First-principles data

## amorphous In-Zn oxide (In:Zn = 1:2), O atom (bonded to 3 In and 1 Zn; 3.22 Å from the defect) at interstitial H (charge -1; as H on metal; nearest metals In at 1.9 Å, Zn at 2.0 Å, In at 2.2 Å, In at 3.2 Å and In at 3.2 Å)
LAK on r2SCAN geometries results
remark: such values missed their lab check; a learned potential made the glass; usually not the lowest form at this charge
C_Q(¹⁷O): 1.37 MHz